- Pd₃V₂ (Cmcm): r2SCAN average volume per atom 14.5 Å³/atom
- Np4PuS10 (I4/m): r2SCAN average volume per atom 22.8 Å³/atom